DFT results

With transition-state theory on optB88-vdW//r2SCAN+rVV10, we obtain for the reaction NH2* + aniline → NHPh* + NH3 on a-Si$_{3}$N$_{4}$ with 4.3 NH$_{2}$/nm² and 4.3 NH/nm² (lateral cell area 1.16 nm², under 10 Pa of gas) (remark: not checked against measurements; its edge-sharing tetrahedra may be unusually reactive; one patch of a glass that a learned potential made; the slab has a lower form; with estimated vibrations) an E$_{A}$ (Arrhenius) for volatile product desorption at 250 °C of 0.51 eV and a log10 of the desorption rate constant of the gaseous product in s⁻¹ at 250 °C of 11.5.
With transition-state theory on r2SCAN+rVV10, we obtain for the reaction O-H* + SiMe3(OMe) → O-SiMe3* + MeOH (SiMe3(OMe) = methoxytrimethylsilane) on amorphous SiO2 with 4.1 OH per nm² (1.45 nm² cell, gas at 10 Pa) (remark: not checked against measurements; one patch of a glass that a learned potential made; the slab has a lower form) an E$_{A}$ (Arrhenius) for volatile product desorption at 250 °C of 0.36 eV, a log10(A$_{des}$ / s⁻¹) for the gaseous product at 250 °C of 15.8 and a log10 of the desorption rate constant of the gaseous product in s⁻¹ at 250 °C of 12.3.
Calculations on the reaction Si-H* + TiI4 → Si-I* + TiHI3 on Si(100)-(2×1), with one H on each dimer atom (1.18 nm² cell, gas at 10 Pa) with transition-state theory on optB88-vdW//r2SCAN+rVV10 (remark: not checked against measurements) yield an E$_{A}$ (Arrhenius) for volatile product desorption at 250 °C of 0.63 eV and a log10 of the desorption rate constant of the gaseous product in s⁻¹ at 250 °C of 12.4.
With transition-state theory on HSE06-D3(BJ)//r2SCAN+rVV10, we obtain for the reaction OH* + nPrCOOH → C4H7O2* + H2O (nPrCOOH = butanoic acid) on a-HfO$_{2}$ with an OH site density of 6.7 sites/nm² (lateral cell area 1.19 nm², under 10 Pa of gas) (remark: not checked against measurements; an upper limit; one patch of a glass that a learned potential made; other bonds change too; with estimated vibrations) an E$_{A}$ (Arrhenius) for volatile product desorption at 250 °C of 1.08 eV and a log10 of the desorption rate constant of the gaseous product in s⁻¹ at 250 °C of 6.0.
With transition-state theory on r2SCAN+rVV10, we obtain for the reaction Ru(tmm)(CO)3 → Ru(tmm)(CO)2* + CO (Ru(tmm)(CO)3 = tricarbonyl(trimethylenemethane)ruthenium) on a-Ta$_{2}$O$_{5}$ with an OH site density of 4.7 sites/nm² (lateral cell area 1.27 nm², under 10 Pa of gas) (remark: not checked against measurements; one patch of a glass that a learned potential made; the slab has a lower form) an E$_{A}$ (Arrhenius) for volatile product desorption at 250 °C of 0.18 eV, a log10(A$_{des}$ / s⁻¹) for the gaseous product at 250 °C of 14.3 and a log10 of the desorption rate constant of the gaseous product in s⁻¹ at 250 °C of 12.6.
Calculations on the reaction O-H* + SiPh(OMe)3 → O-SiPh(OMe)2* + MeOH (SiPh(OMe)3 = trimethoxy(phenyl)silane) on a-Al$_{2}$O$_{3}$ with an OH site density of 7.2 sites/nm² (lateral cell area 2.22 nm², under 10 Pa of gas) with transition-state theory on rev-vdW-DF2//r2SCAN+rVV10 (remark: not checked against measurements; one patch of a glass that a learned potential made; the slab has a lower form; with estimated vibrations) yield an E$_{A}$ (Arrhenius) for volatile product desorption at 250 °C of 0.68 eV and a log10 of the desorption rate constant of the gaseous product in s⁻¹ at 250 °C of 10.1.
With transition-state theory on HSE06-D3(BJ)//r2SCAN+rVV10, we obtain for the reaction O-H* + Ru(EtCp)2 → O-Ru(EtCp)* + EtCpH (Ru(EtCp)2 = bis(ethylcyclopentadienyl)ruthenium) at a full inhibitor layer of bis(dimethylamino)dimethylsilane (bound by SiMe2(NMe2)2 + H* → SiC4H12N* + C2H7N; 2.0 per nm²), less one molecule per cell, on amorphous TiO2 with 4.1 OH per nm² (1.46 nm² cell, gas at 10 Pa) (remark: not checked against measurements; one patch of a glass that a learned potential made; with estimated vibrations) an E$_{A}$ (Arrhenius) for volatile product desorption at 250 °C of 1.29 eV and a log10 of the desorption rate constant of the gaseous product in s⁻¹ at 250 °C of 5.8.